Compound & Case & Method & Remark & Result \\
\hline
β-gallium(III) oxide & zirconium-oxygen pair (Zr$_{Ga}$–O$_{i}$), charge 0, spin 1/2, on the Ga site with 6 O at a mean 2.00 Å, about C1 symmetry, nucleus: O with 2 Ga at 1.86 to 1.92 Å, 1 O at 2.05 Å and 1 Zr at 2.06 Å, 2.05 Å from the atom with the most spin & HSE06 hybrid DFT & this charge is never the stable one & site-projected net spin of p character (PAW sphere) 0.232 electrons \\
germanium-I & substitutional tellurium (Te$_{Ge}$), charge +1, 1 unpaired electron, no free-carrier scattering, 1e20 defects/cm³ & PBEsol (partly with r2SCAN force constants) + T-matrix and Boltzmann transport & the same calculation in r2SCAN missed its lab check on dopants that give free carriers; leaves out scattering by the defect's spin or reorientation; from a small supercell, whose images affect the defect strongly; the host's gap nearly or wholly closes in this functional & average inverse relaxation time for phonon-defect scattering at 0.5 THz 0.049 ns⁻¹; average inverse relaxation time for phonon-defect scattering at 1 THz 1.0 ns⁻¹; average inverse relaxation time for phonon-defect scattering at 1.5 THz 16 ns⁻¹; average inverse relaxation time for phonon-defect scattering at 2 THz 52 ns⁻¹; average inverse relaxation time for phonon-defect scattering at 3 THz 33 ns⁻¹; average inverse relaxation time for phonon-defect scattering at 4 THz 35 ns⁻¹ \\
F/W(110) at a coverage of 1.2 atoms/nm² & recoil ejection of WF from the surface, kick along the outward normal to the group WF as a whole with ligands that it shared with its neighbours, which has 10 W-W and 1 F-W bonds to the surface and whose W lies 1.62 Å below the highest atom, 0.85 nm² cell at 0 K & r2SCAN molecular dynamics & not checked against measurements & estimated outward translational kinetic energy of emitted WF far from the surface, given a recoil of 11.43 eV 0.25 eV; estimated outward translational kinetic energy of emitted WF far from the surface, given a recoil of 12.13 eV 0.94 eV; estimated outward translational kinetic energy of emitted WF far from the surface, given a recoil of 14.65 eV 3.33 eV \\
wurtzite ZnS with Mg on 16.7% of the cation sites & stress-free, one quasi-random Zn40Mg8S48 cell, single domain & DFT (PBEsol) & not checked against measurements & piezoelectric coefficient e$_{33}$ 0.27 C/m2; piezoelectric coefficient e$_{31}$ -0.18 C/m2; piezoelectric coefficient e$_{15}$ -0.13 C/m2; effective piezoelectric stress coefficient e$_{31}$,f of a clamped film -0.27 C/m2 \\
gaseous Al(NH3) & name: amminealuminium & binary-encounter-Bethe (BEB) theory on G0W0 levels//ωB97X-D3(BJ) & not checked against measurements; a structure keeps a stray imaginary mode & electron-impact TICS at 50 eV 8.99 Å²; electron-impact TICS at 70 eV 8.49 Å²; electron-impact TICS at 100 eV 7.57 Å²; electron-impact TICS at 200 eV 5.39 Å²; electron-impact TICS at 500 eV 2.94 Å²; electron-impact TICS at 1000 eV 1.73 Å² \\
Mo(PF$_{3}$)$_{3}$* → Mo(PF$_{3}$)$_{2}$* + PF$_{3}$* on the Si-terminated (10$\bar{1}$1) surface of hexagonal MoSi$_{2}$ & - & harmonic transition-state theory on optB88-vdW//rev-vdW-DF2 & the same calculation in rev-vdW-DF2 missed its lab check on barriers & log10 k$_{f}$(200 °C) in s⁻¹ -2.7; log10 k$_{f}$(300 °C) in s⁻¹ 0.1; log10 k$_{f}$(400 °C) in s⁻¹ 2.2; common logarithm of the rate constant of the back reaction in s⁻¹ per site, at 300 °C and unit coverages 3.5 \\
CH$_{2}$C(C)CH$_{2}$* → CH$_{2}$C(C)CH* + H* step on the (001) face of Al/Cu-terminated η2-CuAl, indexed with b < c < a & - & rev-vdW-DF2 & this method missed its lab check & barrier height from the adsorbed reactant to the transition state 1.92 eV \\
F⁻-induced Si–N bond scission in Si(NH$_{2}$)$_{2}$(OH)-NHSiH$_{3}$ (a cluster representing silicon nitride) in water & 4 further explicit waters, etchant at 1 mol/L, associative path & ωB97M-V/C-PCM//B3LYP-D4 & this method missed its lab check & ΔG of the reactant complex vs. separated reactants (25 °C) 15.6 kJ/mol; Gibbs free energy change at 25 °C from the separated reactants to transition state 1 (Si-F bond-forming step) 54.1 kJ/mol; G(first intermediate, adduct) − G(separated reactants) at 25 °C 28.5 kJ/mol; G(TS2) − G(separated reactants) for H transfer at 25 °C 66.9 kJ/mol; second-intermediate free energy referenced to the free reactants (adduct, 25 °C) 59.3 kJ/mol; G$_{rel}$ of the product complex (25 °C, reference: infinitely separated reactants) 12.6 kJ/mol \\